First-principles data

At the r2SCAN level, the point defect Sn$_{\mathrm{P}}$ (next to 1 Al and 3 Ga) in trigonal Ga$_7$AlN$_6$P$_2$ (No. 156) (substitution level 1/8) shows a lattice constant a of 3.297 Å, a lattice constant c of 22.55 Å, a mean distance from the doped site to its 4 nearest neighbours of 2.637 Å and a change in volume per atom of 0.394 %. According to PBEsol, Sb substituting for Se in a sheet of Mg2SeI2 (1 in 7) has a substitution energy of 3.00 eV. At the HSE06 level, the (11-20) surface of CoNiCu4 (P3m1) (7.5 Å film) shows a density of states within about 0.2 eV of the Fermi level of 0.299 states/eV per atom, a spin polarisation near the Fermi level of -1.69 % and a largest spin moment on one atom of 2.278 μB. According to HSE06, a (100) slab of tetragonal Ca$_2$Pt$_2$Pd$_2$P$_3$ (No. 119) (d$_{slab}$ = 6.1 Å) (remark: doubtful: it includes the strain energy of another functional's geometry) has a surface energy of 1.29 J/m². According to r2SCAN, a (100) slab of tetragonal BaGa$_4$ (No. 139) (d$_{slab}$ = 11.3 Å) (remark: doubtful) has a density of states within about 0.2 eV of the Fermi level of 0.468 states/eV per atom. At the rVV10 level, rhombohedral GeSbTe$_3$ (No. 160) shows an energy of formation of -0.07 eV per atom. At the r2SCAN level, a neutral Si vacancy (10-fold site) in Mo2RuNiSi2 (R3m) (24-atom cell, from the pure elements) shows a defect formation energy of 2.69 eV. At the HSE06 level, orthorhombic AgCu$_2$BiSe$_4$ (No. 42) shows a volume of 25.2 Å³ per atom. At the PET-OMat-S (machine-learned potential) level, Pb substituting for Mo in Ta3Mo2 (I4/mmm) (1 in 10) shows a substitution energy of 1.90 eV. According to G0W0+BSE, a 2D sheet of trigonal Sc$_2$S$_3$ (No. 164) (1 layer thick) has a binding energy of the lowest direct exciton of 0.750 eV and an energy of the lowest bright exciton of 3.637 eV. According to r2SCAN, a (10$\bar{1}$0) slab of rhombohedral Sc$_4$PdNi$_3$ (No. 166) (d$_{slab}$ = 5.2 Å) has a calculated band gap of 0.00 eV. According to HLE17, the point defect O$_{\mathrm{i}}^{0}$ in trigonal CaFeTeO$_6$ (No. 149) (supercell of 27 atoms) has a net spin moment of the cell of 8 μB and a largest spin moment on one atom of 1.998 μB. At the HSE06 level, the (010) surface of Ca2NiWO6 (P21/c) (8.3 Å film) shows an electron affinity of 3.16 eV. At the PBEsol level, monoclinic Ru$_2$O$_5$ (No. 12) shows an elastic Debye temperature of 452.3 K. According to r2SCAN, the (100) surface of Pd7Au3 (C2/m) (14.0 Å film) has a mean distance to the nearest neighbour of 2.763 Å, a distance between the film's outermost nuclei of 12.62 Å and a shortest distance between two atoms of 2.722 Å. At the r2SCAN level, a (100) slab of tetragonal TaPd (No. 129) (d$_{slab}$ = 6.6 Å) shows a calculated band gap of 0.00 eV. According to vdW-DF-C09, hexagonal Ta$_2$MoN$_3$ (No. 187) has a density of states within about 0.4 eV of the Fermi level of 0.342 states/eV per atom. According to SevenNet-l3i5 (machine-learned potential), monoclinic Pb$_3$SSe$_2$ (No. 15) has an energy of formation of -0.56 eV per atom. At the PET-MAD-S 1.6 (machine-learned potential) level, Ca substituting for Sr (site 2 of 2) in Sr3TaAl2O9 (P-3m1) (1 in 9) shows a substitution energy of 0.25 eV. According to HLE17, monoclinic Sr$_2$CaPbSe$_4$ (No. 10) has a calculated band gap of 2.93 eV. At the PBEsol level, wurtzite AlAs (No. 186) shows a mean electron mass of 0.29 electron masses. Experiment gives AlAs (F-43m) an electron mass of 0.35 m_e (density-of-states, approximate). At the r²SCAN+D3(BJ)-ATM level, the point defect Cd$_{\mathrm{Li}}$ (site 3 of 3) in monoclinic Li$_2$NbO$_3$ (No. 12) (substitution level 1/12) shows a net spin moment of the cell of 1 μB and a largest spin moment on one atom of 0.121 μB. At the LDA level, a (10$\bar{1}$0) slab of trigonal K$_2$Pb$_2$Ge$_2$O$_7$ (No. 147) (d$_{slab}$ = 15.0 Å) shows a calculated smallest direct gap of 2.471 eV. At the PBEsol level, tetragonal Hf$_5$SnSb$_2$ (No. 140) shows an elastic constant C33 of 197.8 GPa, an elastic constant C44 of 36.82 GPa, a Poisson's ratio (Hill average) of 0.315, a longitudinal speed of sound in a polycrystal of 4.013 km/s, a transverse speed of sound in a polycrystal of 2.084 km/s and an elastic Debye temperature of 251.8 K.